HfS2Se2Sn (C2/m, monoclinic), Br_S center (next to 3 Sn), 1 of 8 replaced by r²SCAN+D3(BJ) -> substitution energy -0.01 eV
Ni5O8 (R-3m, rhombohedral), S_O center (3-fold site), 1 of 16 replaced by HSE06 hybrid DFT -> net spin moment of the cell 8 μB, largest spin moment on one atom 1.770 μB